DFT results

| Compound | Space group | System | Method | Remark | Formation energy [eV] |
|---|---|---|---|---|---|
| ordered Ta0.5Nb0.5C | R-3m | neutral N interstitial, relative to the pure elements, supercell of 28 atoms | PET-OMAD-S (machine-learned potential) | - | 3.59 |
| SnSi2Ge3 | P1 | neutral Sn interstitial, relative to the pure elements, supercell of 24 atoms | RPBE | doubtful: it includes the strain energy of another functional's geometry | 2.94 |